CoMgO3 (space group R-3), (0001)-oriented surface, 4.5 Å slab by r²SCAN => surface energy σ 1.22 J/m2
AgTi2 (space group I4/mmm), (101)-oriented surface, 5.6 Å slab by HSE06 => computed band gap 0.00 eV
Ti4Zr2HfSc (space group Amm2) by r²SCAN => average distance from Ti to its 12 nearest neighbors 3.051 Å
PdTiTe4 (space group P-3m1), Te(Pd)×, 24-atom supercell by LDA => mean density of states in a window of roughly ±0.4 eV centred on EF 0.623 states/eV per atom
Pd3PtO2Cl4 (space group C2/m) by PBEsol => volume 19.8 A^3/atom
NiMnCaP2 (space group I-4m2), (100)-oriented surface, 7.5 Å slab by rMS-RPBEl => computed band gap 0.00 eV
Nb2AlC MAX phase (space group P63/mmc) by r2SCAN+SOC => mean density of states in a window of roughly ±0.4 eV centred on EF 0.350 states/eV per atom
NiCoRu2 (space group P-6m2), (11-20)-oriented surface, 3.9 Å slab by PBEsol+DMFT => largest screened d-shell local moment in the paramagnetic phase 1.219 μB, largest equal-time local magnetic moment of any d shell 1.778 μB, QP mass enhancement 2.220
FeSc2SrO6 (space group R-3) by BEEF-vdW => mean density of states in a window of roughly ±0.4 eV centred on EF 0.350 states/eV per atom, electron spin polarization in an energy window around EF -96.06 %, maximum local spin moment 1.805 μB
Ag4AuBa5 (space group P4/mmm), Ba(Au)×, supercell size: 40 atoms, reference: pure elements by r²SCAN => formation energy E_f 2.55 eV
Sr3BaS4 (space group P4/mmm), Va(Sr)× (site 2 of 2), 32-atom supercell by LDA (remark: doubtful: the moment doesn't fit the electron count, so bands are partly filled on this k-mesh) => net magnetic moment of the simulation cell (spin only) 1.484 μB, maximum local spin moment 0.122 μB
MnP-type zirconium monotelluride, (110)-oriented surface, 6.7 Å slab by v2-sregTM (remark: doubtful: the cells may differ in a second way, such as a distortion that only some of them made, so their differences needn't come from the stated change) => E_vac − EF 3.77 eV
europium(II) hydride (EuH2) (space group Pnma), (001)-oriented surface, 10.4 Å slab by r²SCAN => net magnetization 2.33 μB/atom
Mo4ZrY (space group F-43m), Va(Y)×, 24-atom supercell by LDA => mean density of states in a window of roughly ±0.4 eV centred on EF 1.062 states/eV per atom
ZnCd2S2Te (space group P3m1), (11-20)-oriented surface, 4.1 Å slab by r²SCAN => mean NN distance 2.419 Å, height difference between the highest and lowest nuclei in the film 3.170 Å, minimum nearest-neighbour distance 2.250 Å
MgZn3Sn2SO7 (space group Cm), close pair by DD-RSH-CAM (remark: doubtful: the cells may differ in a second way, such as a distortion that only some of them made, so their differences needn't come from the stated change) => computed largest energy gap near the Fermi level 3.660 eV, computed electronic gap between occupied and empty levels 3.660 eV